formula, symmetry, method, phonon free energy at 50 K [meV atom⁻¹], phonon free energy at 100 K [meV atom⁻¹], phonon free energy at 200 K [meV atom⁻¹], phonon free energy at 298 K [meV atom⁻¹], phonon free energy at 600 K [meV atom⁻¹], phonon free energy at 1000 K [meV atom⁻¹]
Cu1 Nb2 O6, "C2, monoclinic", r²SCAN, 67, 65, 57, 42, -43, -210
perovskite CaMoO3, -, r²SCAN+U, 63, 62, 54, 37, -49, -219